AlTi2C (P6_3/mmc, no. 194), MAX-phase structure, in shear on (0001) along [2-1-10], other stresses relaxed | DFT (r2SCAN) | true stress in shear at 15.8% strain: 11.2 GPa | true stress in shear at 17.5% strain: 10.5 GPa